Simulation summary

Cr1 Rh2 Zn1 [P4/mmm] was studied in DFT-r2SCAN, where its nearest-neighbour bond length d(Cr–Rh) equals 2.59 angstrom and its nearest-neighbour bond length d(Rh–Zn) equals 2.60 angstrom. Ca2 Cu1 [C2/m] was studied in DFT-r2SCAN, where its NN Cu–Cu separation equals 2.46 angstrom and its nearest-neighbour bond length d(Ca–Cu) equals 2.99 angstrom. Al2 Pt5 Si1 [Pbam] was studied in DFT-r2SCAN, where its nearest-neighbour bond length d(Pt–Si) equals 2.40 angstrom and its nearest-neighbour bond length d(Pt–Al) equals 2.57 angstrom. Br1 Mn1 Te1 [Pmmn] was studied in r2SCAN+rVV10, where its nearest-neighbour bond length d(Mn–Br) equals 2.54 angstrom and its nearest-neighbour bond length d(Mn–Te) equals 2.77 angstrom. Within DFT-r2SCAN, Ag1 Ca2 Ge1 [P4/mmm] is found to have a nearest-neighbour bond length d(Ca–Ge) of 3.12 angstrom and a nearest-neighbour bond length d(Ca–Ag) of 3.20 angstrom. C2 S1 Sc6 [P-31m] was studied in DFT-r2SCAN, where its nearest-neighbour bond length d(Sc–C) equals 2.29 angstrom and its nearest-neighbour bond length d(Sc–S) equals 2.52 angstrom. Within DFT-r2SCAN, Ag1 As2 Ba1 Mg1 [I-4m2] is found to have a nearest-neighbour bond length d(Ag–As) of 2.69 angstrom, a nearest-neighbour bond length d(Mg–As) of 2.69 angstrom and a nearest-neighbour bond length d(Ba–As) of 3.49 angstrom. Within DFT-r2SCAN, Ni2 Sb1 Zr5 [I4/mcm] is found to have a NN Ni–Ni separation of 2.53 angstrom, a nearest-neighbour bond length d(Zr–Ni) of 2.65 angstrom and a nearest-neighbour bond length d(Zr–Sb) of 3.05 angstrom. Within DFT-r2SCAN, Ga2 La1 Zn2 [I4/mmm] is found to have a NN Zn–Zn separation of 2.46 angstrom, a nearest-neighbour bond length d(Zn–Ga) of 2.57 angstrom and a nearest-neighbour bond length d(La–Zn) of 3.28 angstrom. Pd5 Sn1 [Cmmm] was studied in DFT-r2SCAN, where its NN Pd–Pd separation equals 2.77 angstrom and its nearest-neighbour bond length d(Pd–Sn) equals 2.77 angstrom. Within r2SCAN+U, Hg1 Np1 O8 P2 [C2/m] is found to have a nearest-neighbour bond length d(P–O) of 1.53 angstrom, a nearest-neighbour bond length d(Hg–O) of 2.01 angstrom and a nearest-neighbour bond length d(Np–O) of 2.21 angstrom. Br2 Cd3 O6 Te2 [C2/m] was studied in r2SCAN+rVV10, where its nearest-neighbour bond length d(Te–O) equals 1.85 angstrom, its nearest-neighbour bond length d(Cd–O) equals 2.22 angstrom and its nearest-neighbour bond length d(Cd–Br) equals 2.77 angstrom. Within r2SCAN+rVV10, Fr1 Lu1 Se2 [R-3m] is found to have a nearest-neighbour bond length d(Lu–Se) of 2.83 angstrom and a nearest-neighbour bond length d(Fr–Se) of 3.61 angstrom. Mn2 Ni1 Zn9 [P-1] was studied in DFT-r2SCAN, where its NN Zn–Zn separation equals 2.58 angstrom, its nearest-neighbour bond length d(Ni–Zn) equals 2.59 angstrom and its nearest-neighbour bond length d(Mn–Zn) equals 2.60 angstrom. Within DFT-r2SCAN, Ti2S [Pnma] is found to have a nearest-neighbour bond length d(Ti–S) of 2.42 angstrom. Within r2SCAN+rVV10, Br6 K1 Pu1 Rb1 [P-31c] is found to have a nearest-neighbour bond length d(Pu–Br) of 2.76 angstrom, a nearest-neighbour bond length d(K–Br) of 3.26 angstrom and a nearest-neighbour bond length d(Rb–Br) of 3.38 angstrom.